Simulation summary

Compound & Space group & Case & Theory & Remark & Theoretical energy separation between the highest filled and lowest empty states [eV] \\
\hline
Ga2B3P5 & Imm2 & neutral vacant B site (site 2 of 2), 30-atom simulation cell & hybrid DFT (HSE06) & - & 0.000 \\
vanadium telluride V2Te9 & C2/c & neutral interstitial F atom, 44-atom simulation cell & r2SCAN+D3(BJ) & doubtful: the cells may be in different spin or electronic states, so their differences needn't come from the stated change & 0.139 \\